First-principles data

According to r²SCAN, KBaScPoO6 (#129) has a computed band gap of 1.6 eV.

At the LDA level, Pd5Cd (C2/m) shows a computed band gap of 0.0 eV.

According to HSEsol, Ba24In15AsP32 (#1) has a computed band gap of 1.4 eV.

According to r2SCANh, Bi8Ga14TiRuO36 (P1) has a computed band gap of 1.5 eV.